Within RPBE at r2SCAN's lattice, Al_i in alpha-alumina [R-3c] (S6-symmetric defect with net charge +3) is found to have a ⟨d(Al–O)⟩ over 6 O neighbors of the defect Al of 1.867 angstrom.